{"formula": "theta-aluminium oxide", "case": "migration of the Ga interstitial, path: the lowest for long-range travel along one line, charge +3", "xc": "DFT (r2SCAN)", "remark": "a rival form or path lies close; not checked against measurements", "migration volume (positive if pressure raises the barrier) [Å³]": -0.6, "slope of the migration barrier with tensile biaxial strain in the (001) plane [meV/%]": -42, "slope of the migration barrier with tensile strain under uniaxial stress along [100] [meV/%]": 16}
{"formula": "amorphous Ga-Zn mixed oxide with a molar Ga-to-Zn ratio of 1:1", "case": "O atom (bonded to 3 Ga; 3.77 Å from the defect) at interstitial H (charge -1; as a hydroxyl; nearest metals Zn at 2.2 Å, Ga at 2.5 Å, Zn at 2.5 Å, Zn at 2.7 Å and Ga at 3.0 Å)", "xc": "DFT (r2SCAN)", "remark": "such values missed their lab check; a learned potential made the glass; metals trap two of the electrons", "quadrupole coupling C_Q of ¹⁷O [MHz]": 6.09, "field-gradient asymmetry η": 0.26}
{"formula": "amorphous oxide with a metal composition of In:Ga:Zn = 3:1:2", "case": "Zn atom (with a share of the trapped electrons; neighbours O at 1.99, 2.01 and 2.08 Å; nearest metal In at 2.69 Å; 1.78 Å from the defect) at an O vacancy holding one H (charge -1; as H on metal; the missing O was bonded to 1 In and 2 Zn; nearest metals Zn at 1.8 Å, In at 1.9 Å, Zn at 1.9 Å, In at 3.1 Å and Ga at 3.5 Å)", "xc": "LAK on r²SCAN geometries", "remark": "such values missed their lab check; a learned potential made the glass; it may ionize in a larger cell; metals trap two of the electrons, and in HSE06 such forms are almost never as stable as charge +1", "quadrupole coupling C_Q of ⁶⁷Zn [MHz]": -13.0, "field-gradient asymmetry η": 0.76}
{"formula": "Zr in fcc Cu at the Σ = 11 symmetric tilt boundary, GB plane (332), rotation axis [1-10]", "case": "area per solute atom of 1.20 nm²", "xc": "DFT-PBEsol", "remark": "only its sign in r2SCAN was checked against measurements", "Rice-Wang change in the work of separation per solute atom (negative if embrittling) (solute at its most stable site on either fracture surface) [eV]": 0.38}